DFT results

According to r²SCAN, RuTiY₂Si₂ (P4̄m2, tetragonal) has a shear modulus of elasticity of 51.7 GPa, a Young's modulus of 133 GPa, a negative ratio of transverse to axial strain of 0.29, a density ρ of 5.48 g cm⁻³, a hydrostatic bulk modulus of 105 GPa and a universal elastic anisotropy index of 1.3.